DFT results

We ran HSE06+D3 on trigonal TeP2O6ClF [P3, #143] (remark: doubtful: the cell and its end members may not have kept one structure) and found that its ΔE_mix vs. P-3 TeP2O6F2 and P-3 TeP2O6Cl2 is 2.574 meV atom⁻¹.